HfO2/SiO2 on strained Si0.75Ge0.25(001) lattice-matched in plane to Si, O atom (bonded to 2 Si at 1.61 to 1.65 Å with an angle of 148°; 2.2 Å from the defect's centre; 1.1 Å into the amorphous SiO2 from the Si0.75Ge0.25/SiO2 interface at the channel's upper face) at an O vacancy (charge 0; at the Si0.75Ge0.25/SiO2 interface at the channel's upper face) in a stack
functional: PBEsol ΔSCF on HSE06 geometries
remark: atoms' shifts narrowly missed their lab check; one small model of the interface; the alloy is an ordered stand-in
core-level O 1s binding-energy shift (relative to the same atom without the defect): -0.09 eV
initial-state part of the O 1s shift (relative to the same atom without the defect): 0.11 eV
final-state (screening) part of the O 1s shift (relative to the same atom without the defect): -0.20 eV

bare TiN(100) slab, reaction InCp → In* + C5H5* (InCp = (cyclopentadienyl)indium), surface cell area 1.16 nm²
functional: rev-vdW-DF2//r²SCAN+rVV10
remark: r2SCAN+rVV10 missed its lab check on barriers; a lower path may exist; its electronic state is in doubt
activation barrier (from the adsorbed state): 0.44 eV

reaction Al(C2H5)(acac)* → Al(acac)* + C2H5* on Al/Rh-terminated RhAl(110), acac: acetylacetonate
functional: optB88-vdW//rev-vdW-DF2
remark: the same calculation in rev-vdW-DF2 missed its lab check
activation barrier from the adsorbed reactant: 0.83 eV

ceria (CeO2) [Fm-3m], B substitutional on Ce
functional: r²SCAN with HSE06 band edges
remark: r2SCAN misplaces the host's 4f levels; the host's gap may be too narrow; the carriers probably lie mostly on the host's atoms; this method missed its lab check
transition level above valence band (+3/-1): 1.45 eV
transition level below conduction band (+3/-1): 2.18 eV

Si, substitutional Au atom, defect charge of +1
functional: r2SCAN
remark: rough, as its electronic state depends on the k-points
displacement of Au from the lattice site: 0.15 Å

β-Si3N4 [P63/m], interstitial Ta, charge +2, spin 3/2, about S6 symmetry, nucleus: Si with 4 N at 1.70 to 1.78 Å, 2.85 Å from the atom with the most spin, mean of 6 alike
functional: DD-PBE0 on HSE06 geometries
net spin on the atom (in its Voronoi cell): 0.028 electrons

β-Ga2O3, Sn substitutional on Ga, Ga_oct site, charge state +1, n_def = 1 × 10²⁰ cm⁻³, scattering by free carriers not included
functional: r²SCAN + T-matrix and Boltzmann transport
remark: this method missed its lab check on dopants that give free carriers; the defect's scattering is probably a little low; the longest shear waves are probably too slow
mean phonon-defect scattering rate from the force-constant change alone (1 THz): 0.039 ns⁻¹

amorphous Ta2O5 with 4.7 OH per nm², reaction O-H* + HfI4 → O-HfI3* + HI, 1.27 nm² cell, gas at 10 Pa
functional: transition-state theory on r²SCAN+rVV10
remark: this method missed its lab check on sticking probabilities; includes a surface proton's move; one patch of a glass that a learned potential made; the slab has a lower form
log10 of the net rate per site in s⁻¹, ignoring competing reactions (150 °C): 2.8
log10 of the net rate per site in s⁻¹, ignoring competing reactions (250 °C): 3.8
log10 of the net rate per site in s⁻¹, ignoring competing reactions (350 °C): 3.9
log10 of the net rate per site in s⁻¹, ignoring competing reactions (450 °C): 3.9

IrCl(CO)2* → Ir(CO)2* + Cl* on Ir(111)
functional: rev-vdW-DF2
Ir-Cl distance in the transition state (breaking bond): 3.04 Å
magnitude of the transition state's imaginary frequency (rigid slab): 90 cm-1
net Bader charge on the adsorbate in the transition state: -0.19 e
zero-point correction to the forward barrier: -0.01 eV

reaction CHCH(O)CHC* + O* → CCHCH(C)O* + OH* on the Ru(0001) surface
functional: optB88-vdW//rev-vdW-DF2
remark: the same calculation in rev-vdW-DF2 missed its lab check
activation barrier from the separately adsorbed reactants: 1.65 eV

free-standing (101) slab of tetragonal (P42/nmc) HfO2 with 5 cation layers, 1 adsorbed HCl per face per 45 Å² surface unit cell, indices based on a 3.6 × 3.6 × 5.2 Å unit cell
functional: one-shot HSE06 on r²SCAN+rVV10 orbitals and geometries
remark: this method missed its lab check; sensitive to the arrangement of H; the k-mesh can miss a band edge
ionisation energy (from the bulk band edge, mean of both faces): 8.84 eV

gas-phase reaction CH3CHCHN(CH3)CH3 → CH3CHCHNCH3 + CH3
functional: a collision-limit estimate on PBE0-D3(BJ) with Lindemann falloff
remark: not checked against measurements
log10 of an upper bound on the rate constant in s⁻¹ (300 °C, in 100 Pa of N2): -5.3

a free-standing (111) film of 2 cation layers cut from monoclinic (P21/c) Hf0.5Zr0.5O2, Hf and Zr in alternate planes, with 4 H2O taken up on each face per 49 Å² cell
functional: r²SCAN+rVV10
remark: not checked against measurements
energy relative to the bulk monoclinic (P21/c) phase and free H2O at 0 K: -131.3 meV per cation

dissociation equilibrium [In(C2HO4)(H2O)6]²⁺ ⇄ H⁺ + [In(C2O4)(H2O)4]⁺ + 2 H2O in aqueous medium, ligand, in any protonation state: oxalate
functional: ωB97M-V/SMD//B3LYP-D4 with no outer waters and a literature proton hydration energy
remark: this method missed its lab check; the method's mean absolute error on like measurements is 4.1 log units
pKa at 25 °C: -10.2
standard Gibbs energy of reaction at 25 °C: -58.3 kJ/mol

neutral Ge–Sn bond hydrolysis in GeF3–SnH3 (GeSn cluster model) in water, +3 explicit H2O, pure H2O, associative
functional: LC-ωPBE-D3(BJ)/SMD//B3LYP-D4
remark: this method missed its lab check; the change with temperature is unreliable
log10 of the Eyring rate per bond in s⁻¹ (80 °C, in pure water): -15.5
log10 of the Eyring rate per bond in s⁻¹ (160 °C, in pure water): -12.1

clean Si0.75Ge0.25(001)-2×1, strained to the lattice of Si (−1.0%), reaction PH3(g) → PH2* + H* (dissociative adsorption) at the two atoms of one dimer (bare Si and bare Si), 2.36 nm² cell
functional: r²SCAN+rVV10
remark: one random arrangement of the alloy
P-Si distance at the transition state (a bond that the reaction forms): 2.28 Å
H-Si distance at the transition state (a bond that the reaction forms): 2.04 Å
P-H distance at the transition state (a bond that the reaction breaks): 1.58 Å
lower bound on the transition state's imaginary frequency: 917 cm-1

Σ3 [1-10] tilt ATGB in fcc Au with (22-1) and (001) terminating planes
functional: PBEsol
remark: the same calculation in r2SCAN missed its lab check
grain boundary energy: 0.360 J/m²

paratellurite (TeO2), Ta substitutional on Te, chemical potentials referenced to the elemental phases
functional: r²SCAN with HSE06 band edges
remark: not checked against measurements
formation energy with Fermi level in mid gap: -5.46 eV
most stable charge with Fermi level in mid gap: 1 e

cubic ZrN [Fm-3m], vacancy-assisted Pt migration, substitutional on the N site, paired with V_N
functional: optB86b-vdW on r²SCAN geometries
remark: the same calculation in r2SCAN missed its lab check
activation energy of diffusion at a fixed vacancy concentration: 3.46 eV

the product complex of the gas-phase protolysis TaF5 + HI → TaF4I + HF, singlet
functional: ωB97X-D3(BJ)
H-F distance (bond that the reaction forms): 0.95 Å
H-F Mayer bond order (bond that the reaction forms): 0.86

amorphous In-Ga-Zn oxide (In:Ga:Zn = 1:2:1), Ga atom (bonded to 4 O; 3.08 Å from the defect) at interstitial H (charge -1; as a hydroxyl; nearest metals Zn at 2.3 Å, Ga at 2.4 Å, Zn at 2.9 Å, In at 2.9 Å and Ga at 3.0 Å)
functional: r2SCAN
remark: not checked against measurements; a learned potential made the glass; metals trap two of the electrons, and in HSE06 such forms are almost never as stable as charge +1; includes a lasting rearrangement of the glass; without the cell's charged background, about 0.2 eV higher per unit of positive charge; with the core hole its sign may differ
initial-state Ga 1s binding-energy shift (relative to its element's mean in the defect-free film): -0.22 eV
initial-state Ga 1s binding-energy shift (relative to the same atom without the defect): 0.03 eV

monoclinic ZrO2 [P2_1/c], Mg at an interstitial site, chemical potentials referenced to the elemental phases
functional: r²SCAN with HSE06 band edges
remark: a lower state may be missing; not checked against measurements
formation energy with Fermi level in mid gap: -0.94 eV
most stable charge with Fermi level in mid gap: 2 e

low-density amorphous InGaZnO4 (5.24 g/cm³), O atom (bonded to 3 In and 1 Ga; 2.68 Å from the defect) at an O vacancy holding two H (charge +2; as one H on metal and a hydroxyl; the missing O was bonded to 2 In and 1 Ga; nearest metals Ga at 1.8 Å, In at 2.3 Å, In at 2.4 Å, Ga at 3.2 Å and In at 3.4 Å)
functional: HSE06 on r²SCAN geometries
remark: such values missed their lab check; a learned potential made the glass
quadrupole coupling C_Q of ¹⁷O: 2.58 MHz

gas-phase reaction Ru(vtms)(CO)4 → Ru(vtms)(CO)3 + CO, vtms: vinyltrimethylsilane
functional: ωB97M-V//PBE0-D3(BJ)
remark: this method missed its lab check
bond dissociation enthalpy at 298 K: 115.7 kJ/mol
Gibbs energy of reaction at 298 K and 1 bar: 72 kJ/mol
Gibbs energy of reaction at 500 K and 1 bar: 42 kJ/mol
Gibbs energy of reaction at 700 K and 1 bar: 11 kJ/mol